* CdHg2Se2Te3Zn2 (space group #1), Cm ordering, 46% unlike pairs: r²SCAN0 (remark: doubtful: it includes the strain energy of another functional's geometry) E_rel (reference: Cm ordering, 54% unlike pairs) 0.648 meV per atom
* In8P3Sb5 (space group #8), Cm ordering, 42% unlike pairs: HSE06 (remark: doubtful: it includes the strain energy of another functional's geometry) E_rel (reference: Cm ordering, 54% unlike pairs) 4.604 meV per atom